At the rev-vdW-DF2 level, the band of the rock of CH3 bonded to Ga (mixed with the motion of the slab's own bonds; 4 modes per cell) at the reacting site after the step O-SiMe3* + GaMe3 → O-GaMe2* + SiMe4 (earlier: SiMe3(NMe2) binds at O-H and loses NMe2 as HNMe2) on α-cristobalite SiO2(101) with 4.9 single silanols per nm² (1.6 nm² cell) (remark: such values missed their lab check in r2SCAN+rVV10; the product may have lower forms; less sure, as it couples to atoms that were held) shows an intensity-weighted centroid of the harmonic frequencies of 722 1/cm. According to rev-vdW-DF2, a single F adatom on monolayer 1T-PtS2 (remark: the same calculation in r2SCAN+rVV10 missed its lab check on barriers) has a minimum activation energy for surface diffusion by hopping of 0.504 eV. At the HISS level, ruthenium in an interstitial position in silicon (Si) (net spin 1 μB at charge +1 and 2 μB at charge 0) (remark: such barriers missed their lab check, and real ones can be far lower) shows an activation barrier for capture of a hole at charge 0, Marcus model of 0.18 eV. At the binary-encounter-Bethe (BEB) theory on Hartree-Fock orbitals with an ωB97M-V threshold level, gaseous NbF4(OiPr) (name: tetrafluoro(isopropoxo)niobium) (remark: not checked against measurements) shows an electron-impact TICS at 100 eV of 15.0 Å², an electron-impact TICS at 200 eV of 13.3 Å², an electron-impact TICS at 500 eV of 8.55 Å² and an electron-impact TICS at 1000 eV of 5.37 Å². At the TASK on r2SCAN+rVV10 geometries level, a tetragonal BaTiO₃(001) thin film (space group P4mm) with platinum (001) top and bottom electrodes shorted together (17 cation planes thick, ending in BaO, at -3% biaxial strain, fcc Pt strained to fit the film, abrupt single-domain model) (remark: the same calculation in HSE06 missed its lab check) shows a conduction-band offset from the electrode Fermi level (P away from the interface) of 0.67 eV, an n-type SBH (polarization into the interface) of 0.96 eV, a φBp at the interface where P points from the electrode into the film of 2.05 eV and a hole Schottky barrier height with polarization pointing toward the interface of 1.76 eV. At the hybrid DFT (HSE06) level, a sulfur-for-carbon substitution adjacent to an oxygen-for-carbon substitution in 4H-silicon carbide (No. 186) (in its lowest form at each charge) (remark: its two charges lie on unlike sites or axes; not checked against measurements) shows a double donor level (2+/1+) above Ev of 2.62 eV, a ∂(ε(+2/+1) − E_VBM)/∂P of 5 meV/GPa and a rate of change with pressure of EC − ET for the (+2/+1) level of -3 meV/GPa. At the binary-encounter-Bethe (BEB) theory on G0W0 levels//ωB97X-D3(BJ) level, gaseous InCp (name: (cyclopentadienyl)indium) (remark: not checked against measurements) shows an electron-impact TICS at 10 eV of 0.828 Å², an electron-impact TICS at 12 eV of 2.06 Å², an electron-impact TICS at 15 eV of 4.13 Å², an electron-impact TICS at 20 eV of 7.60 Å², an electron-impact TICS at 30 eV of 12.5 Å² and an electron-impact TICS at 50 eV of 16.3 Å². At the r2SCAN-D4//ωB97X-D3(BJ) level, the gas-phase oxidative addition Ru(chd)(CO)2 + GeH4 → RuH(GeH3)(chd)(CO)2 (chd: 1,3-cyclohexadiene) (remark: the same calculation in ωB97M-V missed its lab check on transition metals' reaction enthalpies; a species has a lower, rearranged form) shows a ΔHr(T = 298 K) of -102.7 kJ mol⁻¹.